{"formula": "NbIr2Al3", "sg": "P4/mmm", "xc": "RPA@r2SCAN", "formation energy [eV/atom]": -0.8}
{"formula": "LuPt7", "sg": "Fm-3m", "xc": "PBEsol", "formation energy [eV/atom]": -0.5}
{"formula": "HfPt2", "sg": "I4/mmm", "xc": "r²SCAN", "formation energy [eV/atom]": -1.1}
{"formula": "P3Cl14Br", "sg": "I4/m, No. 87", "xc": "rSCAN", "remark": "doubtful: it includes the strain energy of another functional's geometry", "formation energy [eV/atom]": -0.7}
{"formula": "NiMo2Ta", "sg": "R-3m, No. 166", "xc": "PBEsol", "formation energy [eV/atom]": 0.3}
{"formula": "Cu2CdSiSe4", "sg": "I-42m", "xc": "HSE06", "remark": "doubtful: it includes the strain energy of another functional's geometry", "formation energy [eV/atom]": -0.5}
{"formula": "rock-salt tin selenide", "sg": "Fm-3m, No. 225", "xc": "HSE06", "remark": "doubtful: it includes the strain energy of another functional's geometry", "formation energy [eV/atom]": -0.4, "experiment": "SnSe (Pnma): formation enthalpy -21.5 kcal/mol (298 K)"}
{"formula": "TaMo3S5Te3", "sg": "Pm", "xc": "HSE06+D3(BJ)", "remark": "doubtful: it includes the strain energy of another functional's geometry", "formation energy [eV/atom]": -0.8}